| Formula | Symmetry | Theory | Density [g/cm³] | Energy above competing phases [meV/atom] | Cohesive energy [eV/atom] | States at Fermi level [per eV per atom] |
|---|---|---|---|---|---|---|
| Mg3MoN4 | P-62m | DFT-r2SCAN | 4.52 | 278 | 4.46 | 0.13 |